formula	case	method	remark	result
pristine Ru(0001)	reaction HfCl4 → HfCl3* + Cl* at a full inhibitor layer of butylphosphonic acid (bound by BuPO3H2 → PC4H10O3* + ½ H2; 5.7 per nm²), less one molecule per cell,, cell footprint 1.57 nm²	r²SCAN+rVV10	the inhibitors move aside, over an unknown barrier; the reference layer relaxed to a lower form	reacting Hf-Cl distance at the transition state 2.76 Å; reacting Cl-Ru distance at the transition state 3.36 Å
pristine W(110)	reaction HfCl4 → HfCl3* + Cl* at a full inhibitor layer of 1,3-diisopropylimidazol-2-ylidene (bound by IiPr → C9H15N2* + ½ H2; 1.3 per nm²), cell footprint 1.48 nm²	r²SCAN+rVV10	-	reacting Hf-Cl distance at the transition state 2.76 Å; reacting Cl-W distance at the transition state 3.29 Å
pristine Cu(100)	reaction HfCl4 → HfCl3* + Cl* at a full inhibitor layer of (dimethylamino)trimethylsilane (bound by SiMe3(NMe2) → SiC5H14N* + ½ H2; 2.0 per nm²), cell footprint 1.01 nm²	r²SCAN+rVV10	the inhibitors move aside, over an unknown barrier	reacting Hf-Cl distance at the transition state 3.53 Å; reacting Cl-Cu distance at the transition state 2.28 Å